Simulation summary

1. 2H-WTe₂: GW (G0W0 from r2SCAN) calculated minimum direct band gap 1.350 eV
2. rhombohedral radium tin fluoride (RaSnF₆) (#148): HSE06+BSE E_b^exc of the direct-exciton ground state 2.140 eV, lowest dipole-allowed exciton energy 6.140 eV, refractive index n at 589 nm with electron-hole interaction 1.589
3. trigonal Al1 Bi1 Ga1 P1 (#156): DFT (r2SCAN) E_form -0.2 eV per atom
4. rhombohedral barium gallium oxide (Ba₃Ga₄O₉) (#166): MACE-MPA-0 (machine-learned potential) wavenumber of the lowest-lying optical phonon at the Brillouin zone centre (negative if imaginary) -72.25 cm-1